unsupported (111) nanosheet comprising 5 cationic layers of orthorhombic Pca21-Hf₀.₅Zr₀.₅O₂, polar axis c, Hf and Zr in alternate planes, with 4 HF taken up on each face per 45 Å² cell
functional: r2SCAN+rVV10
remark: not checked against measurements
mean bond length of F bound to 1 cation (at the polarization's positive face): 2.06 Å
mean Bader charge of F bound to 1 cation (at the polarization's positive face): -0.78 e
avg. F bond length (F CN = 2, positive polar face): 2.15 angstrom
mean Bader charge of 2-coordinate fluorine at the positively polarised face: -0.78 e
avg. F bond length (F CN = 3, positive polar face): 2.31 angstrom
mean Bader charge of 3-coordinate fluorine at the positively polarised face: -0.80 e

unsupported (011) nanosheet comprising 8 cationic layers of orthorhombic Pca21-HfO₂, polar axis c, with 1 × (F⁻ added on the positive face and O replaced by F on the negative face) per 37 Å² cell
functional: r2SCAN+rVV10
remark: not checked against measurements
mean bond length of F bound to 1 cation (at the polarization's positive face): 1.90 Å
mean Bader charge of F bound to 1 cation (at the polarization's positive face): -0.69 e
avg. O bond length (O CN = 2, positive polar face): 1.97 angstrom
mean Bader charge of 2-coordinate oxygen at the positively polarised face: -1.25 e
avg. O bond length (O CN = 3, positive polar face): 2.09 angstrom
mean Bader charge of 3-coordinate oxygen at the positively polarised face: -1.29 e

unsupported (111) nanosheet comprising 4 cationic layers of orthorhombic Pca21-ZrO₂, polar axis c, with 1 × (F⁻ added on the positive face and O replaced by F on the negative face) per 46 Å² cell
functional: r2SCAN+rVV10
remark: not checked against measurements
mean bond length of F bound to 1 cation (at the polarization's positive face): 1.98 Å
mean Bader charge of F bound to 1 cation (at the polarization's positive face): -0.75 e
avg. O bond length (O CN = 2, positive polar face): 2.00 angstrom
mean Bader charge of 2-coordinate oxygen at the positively polarised face: -1.25 e
avg. O bond length (O CN = 3, positive polar face): 2.18 angstrom
mean Bader charge of 3-coordinate oxygen at the positively polarised face: -1.33 e